Simulation summary

- AuLaBaTe3 (space group P2_1/m), neutral Ba-on-La antisite defect, 24-site supercell, all Δμ = 0 relative to the elemental phases: PBEsol (remark: doubtful) defect formation energy 0.94 eV
- CsRbK2Cl4 (space group P2/m), neutral K vacancy (site 2 of 2), 32-atom cell, from the pure elements: r²SCAN+D3(BJ)-ATM defect formation energy 6.01 eV
- tr6-calcium disilicide, neutral H interstitial, supercell size: 24 atoms, chemical potential limit: Si-rich: HSE06 (remark: doubtful: it includes the strain energy of another functional's geometry) defect formation energy 0.44 eV
- Ru2YGeC (space group Cmcm), neutral Ru-on-Ge antisite defect, 30-site supercell, all Δμ = 0 relative to the elemental phases: PET-MAD-S 1.6 (machine-learned potential) defect formation energy 1.70 eV
- InZnCa (space group Pnma), neutral In-site vacancy, 24-site supercell, all Δμ = 0 relative to the elemental phases: PBEsol defect formation energy 1.68 eV
- Mg4As3 (space group I-43d), neutral As-site vacancy, supercell size: 56 atoms, chemical potential limit: Mg-rich: PET-MAD-S 1.6 (machine-learned potential) defect formation energy -1.76 eV
- Bi2Pd3S2 (space group I2_13), neutral native Pd interstitial, 28-site supercell, all Δμ = 0 relative to the elemental phases: HSE06 (remark: doubtful: it includes the strain energy of another functional's geometry) defect formation energy 0.31 eV
- Ga4Pd6Y (space group P-6m2), neutral Y-on-Pd antisite defect (4-fold site), 33-site supercell, all Δμ = 0 relative to the elemental phases: r2SCAN defect formation energy 1.55 eV
- Ga8P7As (space group Cm), neutral P vacancy (site 7 of 7), 32-atom cell, from the pure elements: SevenNet-0 (machine-learned potential) defect formation energy 2.51 eV
- Ga2Mo3VC2 (space group P3m1), neutral C-on-Ga antisite defect (next to 6 Ga and 6 Mo), 32-site supercell, all Δμ = 0 relative to the elemental phases: OFR2 (remark: doubtful: it includes the strain energy of another functional's geometry) defect formation energy 3.13 eV
- Cu2CsCl2I (space group P2_1/m), neutral native I interstitial, 24-site supercell, all Δμ = 0 relative to the elemental phases: N12 (remark: doubtful: it includes the strain energy of another functional's geometry) defect formation energy 1.70 eV
- BaGe3 (space group I4/mmm), neutral C interstitial, 32-atom cell, from the pure elements: HSE06 (remark: doubtful: it includes the strain energy of another functional's geometry) defect formation energy 2.63 eV
- AlGa2InSb4 (space group P-42m), neutral In-site vacancy, 32-site supercell, all Δμ = 0 relative to the elemental phases: HSE06 (remark: doubtful: it includes the strain energy of another functional's geometry) defect formation energy 3.21 eV
- InAg5F8 (space group I-4), neutral Ag-site vacancy (4-fold site), 28-site supercell, all Δμ = 0 relative to the elemental phases: PBEsol defect formation energy 0.58 eV
- Zn2Pb3S2Te3 (space group Cm), neutral Te-site vacancy (site 2 of 3), 30-site supercell, all Δμ = 0 relative to the elemental phases: r²SCAN+SOC (remark: doubtful: it includes the strain energy of another functional's geometry) defect formation energy 1.48 eV
- Zr5P2Se4 (space group C2/m), neutral P-on-Se antisite defect (6-fold site), 33-site supercell, all Δμ = 0 relative to the elemental phases: MS-B86bl (remark: doubtful: it includes the strain energy of another functional's geometry) defect formation energy -0.15 eV